Simulation summary

Crystal	Case	Theory	Remark	Line resistivity at 295 K (5 nm CD, aspect ratio 1) [μΩ cm]	Line resistivity at 295 K (10 nm CD, aspect ratio 1) [μΩ cm]	Line resistivity at 295 K (20 nm CD, aspect ratio 1) [μΩ cm]	Line resistivity at 295 K (50 nm CD, aspect ratio 1) [μΩ cm]
hexagonal Laves phase ReBe₂	Fuchs–Sondheimer p = 0, no grain-boundary scattering, averaged over orientations	PBEsol + a Boltzmann size-effect model	not checked against measurements; its bulk resistivity comes from a calculation that missed its lab check	34.6	24.5	19.5	16.7